Sr2Ir4AlGe3 (space group P-4m2) by DFT-r2SCAN => reflectivity at 450 nm 51 %, reflectivity at 550 nm 48 %, reflectivity at 633 nm 55 %, reflectivity at 650 nm 55 %